non-crystalline GeSe2, reaction Se-Se + HF → Se-F + H-Se of one molecule with one Se-Se bond, at one 2.36 Å bond picked as typical, with the attacked Se bonded to 1 Se and 1 Ge, and the leaving Se to 1 Ge and 1 Se at an angle of 98° to the bond, in the product; r²SCAN+rVV10 (remark: a learned potential made the glass; the attacked bond doesn't fully break); d(Se_attacked–Se_leaving): 2.66 Å; Se–F distance (attacked atom to the molecule's F): 1.91 Å; F(molecule)–H(transferred) distance: 4.88 Å; leaving Se–transferred H separation: 1.49 Å